First-principles data

LuLiO2 [#62]; r2SCAN; electronic permittivity: 3.60; lowest optical vibration: 58 cm⁻¹; highest vibration at Γ, with the longitudinal shift: 715 cm⁻¹; frequency of Li in step with its own copies: 444 cm⁻¹
InYSrTe3 [#12]; HSE06; magnetic moment: 0.0 μB per atom
Ba6Sb3Te2F11 [#156]; HSE06+D3; volume: 23 Å³ per atom
MoP2 [#36], wavelength: 633, thickness: 10; r²SCAN, for the best-conducting or the mean polarisation; photon energy at which transitions between bands give an ε2 of 1 for the best-conducting or the mean polarisation: 0.54 eV
GaTeCl [#58], gap: HSE06, wavelength: 589, thickness: 500; r²SCAN+rVV10 with independent particles and HSE06's gap, at long wavelengths; long-wave refractive index by independent particles: 2.43; long-wave birefringence by independent particles: 0.264
BeIrCoTi [#216]; r²SCAN, from the Fermi surface; mean plasma frequency: 1.18 eV
MoCaBa3O7 [#63]; r2SCAN; calculated band gap: 2.0 eV
Sc2Ba2O5 [#55]; r2SCAN (remark: without LO-TO splitting); highest zone-center phonon: 725 cm⁻¹